PBE0@PBE run on Zn2SSe (space group Cm), (010) surface, 9.7 Å film finished: calculated smallest direct gap = 4.068 eV